At the MS2 level, tetragonal MgZn<sub>2</sub>O<sub>3</sub> (space group I4/mmm) (under uniaxial strain of -2.25% in the [001] direction, other dimensions fixed) (remark: doubtful) shows a hole effective mass (harmonic mean over directions) of 1.075 m_0.
According to DFT (r2SCAN), rocksalt lead monosulfide ((001) biaxial strain, ε = +1.5%) has a strain energy of 5.189 meV/atom and a mean in-plane normal stress in the tension-positive convention of 2.058 GPa.